First-principles data

| compound | space group | system | method | remark | result |
|---|---|---|---|---|---|
| HfMo₆S₁₄Cl₁₂ | C2/m | - | HSE06 | - | calculated minimum direct band gap 2.92 eV |
| Y2NF | R-3m | - | r2SCAN | the magnetic order is undecided | maximum atomic magnetic moment μ_max 0.16 Bohr magnetons; net magnetization 0.00 T; absolute DOS spin polarization at EF 0.00 %; FM stabilisation energy against the most favourable competing order -1.9 meV per magnetic atom |
| InGa₃Se₅ | P3m1 | - | r2SCAN+rVV10 | - | modulus of elasticity in shear 19 GPa; E 48 GPa |
| Sr₂Si₃O₈ | P2₁ | - | G0W0@r2SCAN, before the exciton | - | calculated Eg (G0W0, no excitonic correction) 7.65 eV |
| Ca₇In₂O₁₀ | P1̄ | - | r2SCAN | - | ρ 4.20 g/cm3; energy relative to competing phases 32 meV per atom; cohesive energy per atom 5.35 eV/atom |
| TiSi8N12 | Pm | - | r2SCAN | - | volume per atom 10.8 Å³/atom |
| NaAlGeSe₄ | I222 | - | HSE06 | - | calculated E_gap 2.37 eV |
| Ta₂Ru₃Zn₂ | I4/mmm | - | r2SCAN | - | formation energy -0.41 eV/atom |
| PdPtSe₂ | P2₁/c | - | r2SCAN | - | ρ 9.50 g/cm3; energy relative to competing phases 8 meV per atom; cohesive energy per atom 4.09 eV/atom |
| niobium-germanium | P1 | (1 0 0) slab | r2SCAN | - | surface energy 2.03 J m-2 |
| Ge6AsN7 | P31c | (10-10) surface | r2SCAN | - | ionization potential (semilocal DFT) 5.41 eV; semilocal EA 3.42 eV |
| Th2C | P-3m1 | - | r2SCAN | - | ρ 10.62 g/cm3; energy relative to competing phases 30 meV per atom; cohesive energy per atom 6.77 eV/atom; N(EF) 0.69 per eV per atom |